ScCoTe(110) (F-43m) (8.4 Å thick film) was studied in RPBE, where its electron affinity χ equals 3.24 eV.
A 2D sheet of H2P2ZrO6 (P-3m1) (2 ML) was studied in HSE06, where its electron affinity χ equals 1.61 eV.
KLaHf2O6(100) (I-42m) (5.7 Å thick film) was studied in PBEsol, where its electron affinity χ equals 1.56 eV.
Si3GeSn2(100) (Imm2) (film thickness: 8.2 Å, termination: H) was studied in PBE, where its electron affinity χ equals 3.43 eV.
A 2D sheet of SnPb3S2Se2 was studied in rSCAN (remark: doubtful), where its electron affinity χ equals 3.06 eV.
The (010) surface of diaspore (HAlO2) (Pnma) (7.1 Å film) was studied in PBE, where its electron affinity χ equals 2.64 eV.
A sheet of PbZrBr6 (P312) (1 layer) was studied in rev-vdW-DF2, where its electron affinity χ equals 4.41 eV.
The (110) facet of orthorhombic tridymite (silica) (C2221) (4.4 Å thick film) was studied in PBE+D3, where its electron affinity χ equals 2.86 eV. Experimentally, SiO2 (phase not stated) has an electron affinity of 0.9 eV.
rutile germania(110) (P42/mnm) (15.6 Å thick film) was studied in HSE06, where its electron affinity χ equals 5.66 eV.
Within PBE, strontium cerate(11-20) (P3m1) (3.9 Å thick film) is found to have an electron affinity χ of 2.52 eV.
Mg2CdZnO4(11-20) (P3m1) (5.0 Å thick film) was studied in r2SCAN, where its electron affinity χ equals 3.53 eV.
LaScAl2O6(100) (Imm2) (5.3 Å thick film) was studied in r2SCAN (remark: doubtful: the cells may differ in a second way, such as a distortion that only some of them made, so their differences needn't come from the stated change), where its electron affinity χ equals 1.44 eV.
Within AM05, α-copper indium diselenide(110) (8.3 Å thick film) is found to have an electron affinity χ of 4.21 eV. In experiments on CuInSe2 (chalcopyrite, I-42d), the electron affinity is 4.58 eV (300 K).
Within r2SCAN+rVV10, a 2D sheet of SnGeS2Se2 (Pm) (3 ML) (remark: doubtful) is found to have an electron affinity χ of 5.50 eV.
Within PBE, Pb5S4Te(11-20) (R-3m) (8.6 Å thick film) is found to have an electron affinity χ of 3.36 eV.
Within PBE, a 2D sheet of In4BrCl3 (remark: doubtful) is found to have an electron affinity χ of 2.49 eV.